First-principles data

Within r²SCAN on r²SCAN+rVV10 geometries, a free-standing (001) film of 2 cation layers cut from polar orthorhombic (Pca21) Hf0.5Zr0.5O2 (polar axis c, Hf and Zr in alternate planes, with 2 H2O taken up on each face per 26 Å² cell) (remark: not checked against measurements; includes the effect of the field from its faces' net charge; it may have no barrier to the lower form; only metastable) is found to have a surface excess energy per unit area relative to the parent crystal and gaseous H₂O at 0 K, averaged over both sides of -0.097 J/m2 and an E_form from bulk monoclinic P21/c and free molecular H₂O at 0 K of -24.4 meV per cation.
Within rev-vdW-DF2//r²SCAN+rVV10, the reaction O-H* + Hf(MeCp)2Me(OMe) → O-Hf(MeCp)2(OMe)* + CH4 (Hf(MeCp)2Me(OMe) = methoxo(methyl)bis(methylcyclopentadienyl)hafnium) at a full inhibitor layer of trimethoxy(propyl)silane (bound by Si(nPr)(OMe)3 + H* → SiC5H13O2* + CH4O; 2.5 per nm²), less one molecule per cell, on non-crystalline HfO₂ with 6.7 surface OH groups per square nanometer (1.19 nm² supercell) (remark: not checked against measurements; one patch of a glass that a learned potential made) is found to have a reaction energy to the adsorbed products, relative to the separated reactants of -1.07 eV and a reaction energy between isolated reactants and isolated products of -1.22 eV.
The band of the skeletal bend at CH bonded to two C (mixed with the skeletal bend at CH bonded to two C and Cu; the 4th highest in wavenumber of 5 such; one mode per cell) at the reacting site after the step aniline → NHPh* + H* (aniline dissociates at a bond to H) on bare Cu(111) (0.9 nm² cell) was studied in r²SCAN+rVV10 (remark: such values missed their lab check in r2SCAN+rVV10; the product may have lower forms), where its harmonic frequency equals 621 1/cm and its harmonic wavenumber with deuterium substituted for hydrogen equals 595 1/cm.
Within r²SCAN+rVV10, a full inhibitor layer of acetylacetone (enol) (bound by Hacac + OH* → C5H7O2* + H2O) on methylated amorphous SiO₂ as a model for SiOCH, with 2.8 Si–CH₃ nm⁻² and 1.4 OH nm⁻² (1.45 nm² periodic slab, molecular surface concentration 0.7 nm⁻²) (remark: another form might fill its gaps; one patch of a glass that a learned potential made; the slab may have a lower form; this layer may not form) is found to have a ⟨d(O–Si)⟩ for bonds to the surface of 1.80 Å, a mean Bader charge summed over the atoms of a molecule's largest adsorbed fragment of -0.82 e and a change in cell dipole moment relative to the uninhibited surface, positive with the positive end outward of 0.59 e Å.
A full inhibitor layer of acetic acid (bound by AcOH + OH* → C2H3O2* + H2O) on hydroxylated m-ZrO₂(1̄11) with 4.5 bridging OH/nm² (1.33 nm² periodic slab, molecular surface concentration 4.5 nm⁻²) was studied in HSE06-D3(BJ)//r²SCAN+rVV10 (remark: r2SCAN+rVV10 missed its lab check on layers' densities and losses), where its layer-averaged reaction energy per molecule equals -0.85 eV and its reaction energy of putting back the most weakly held molecule equals -0.20 eV.
The band of the N-H stretch of weakly hydrogen-bonded NH bonded to three Al (one mode per cell) at the reacting site before the step N-H* + Hf(NEtMe)4 → N-Hf(NEtMe)3* + HNEtMe on NH₂/H-terminated AlN(101̄0) (one NH₂ on each surface Al, one H on each surface N) (cell area 0.9 nm²) was studied in rev-vdW-DF2 (remark: not checked against measurements), where its surface-normal component of the infrared intensity per cell equals 18 km/mol.
Within transition-state theory on r²SCAN+rVV10, the reaction HfCl4 → HfCl3* + Cl* on W(110), with half a layer of O in threefold hollows (2×1) (1.13 nm² cell, gas at 10 Pa) (remark: this method missed its lab check on sticking probabilities; no saddle was found) is found to have a log10(r_fwd / s⁻¹) per site at 250 °C, reverse reaction neglected of 4.1.
Within optB88-vdW//rev-vdW-DF2, the reaction 2 MoOCl3(g) + Si2H6(g) → Mo(s) + MoO2Cl2(g) + 2 SiCl2(g) + 3 H2(g) (remark: this method missed its lab check, putting depositions too far uphill) is found to have an E_elec(products) − E_elec(reactants) of 0.03 eV, a reaction free energy at 200 °C with each gas at 1 bar of -1.64 eV, a reaction free energy at 300 °C with each gas at 1 bar of -1.95 eV and a reaction free energy at 400 °C with each gas at 1 bar of -2.25 eV.